DFT results

| Crystal | Space group | Case | Theory | Remark | Overall energy of reaction per atom etched [eV] |
|---|---|---|---|---|---|
| TiO2 (bulk) | I41/amd | etch reaction TiO2(s) + 4 CH3COOH(g) → Ti(CH3COO)4(g) + 2 H2O(g) | r²SCAN+rVV10 | the last uptake includes an O atom's return to its site | 0.34 |